DFT results

| Compound | Space group | Functional | Result |
|---|---|---|---|
| tetragonal ScMg3In4 | I4/mmm | DFT-r2SCAN | bare intraband plasma frequency ħω_p 5.60 eV; lowest of the three principal unscreened plasma energies 5.20 eV; position of the lowest plasmon resonance 11.92 eV; localised surface plasmon Q factor (−ε_1/ε_2) for 633 nm light 0.48; percentage of solar radiation absorbed by an opaque slab 28 %; luminous transmittance of a 10 nm thick film 14 % |
| tetragonal Hf3ZrPt2 | P4mm | DFT-r2SCAN | mean Bader atomic volume of hafnium 16.4 Å^3; mean Bader atomic volume of zirconium 16.1 Å^3; mean Bader atomic volume of platinum 24.4 Å^3 |
| orthorhombic TiRh4Ir | Cmmm | DFT-r2SCAN | mean Bader charge on titanium atoms 1.59 e; mean Bader charge on rhodium atoms -0.24 e; mean Bader charge on iridium atoms -0.64 e |
| Sr2PuVO6 | P21/c | r²SCAN+U | O 2p PDOS per atom integrated over occupied states 5.0; normalized first moment of the occupied O 2p projected density of states about the VBM -3.31 eV |